DFT results

With PBEsol ΔSCF on r2SCAN+rVV10 geometries, we obtain for a surface Ir atom (bonded to 9 Ir, and to Cl of the adsorbate; 0.1 Å above the adsorbate-free surface's top heavy atom; one of 4 alike) beside intact adsorbed SnCl4 on pristine iridium (111) substrate (adsorbed at an areal density of 0.98/nm²) (remark: its lab check passed, but had no case like this; partly dissociated, with a bond stretched by over 18%; at best metastable, as a reacted form is lower) an EB(Ir 4f7/2) (EF = 0, calibrated to one experimental line) of 60.66 eV and a ΔBE(Ir 4f7/2) vs. the substrate peak of -0.15 eV.